Calculated properties

Task: estimate the HSE06 hybrid DFT result for AgCNSe (#58) ((010) plane strained biaxially by -2.4%).
Answer: computed smallest direct gap 3.143 eV

Q: What does DD-r2SCANH give for Pb3HfTiMnO9 (#156)?
A: The net moment is 0.20 μB/atom.

Task: estimate the HSE12s result for Ba2Sr2SiGe (#115) (remark: doubtful).
Answer: hole mass (harmonic mean over directions) 0.614 m_e

Q: What does MN12-SX give for Sr2HfMoO6 (#225) (same cell size and shape as Ba2HfMoO6)?
A: The largest spin moment on one atom is 1.821 μB.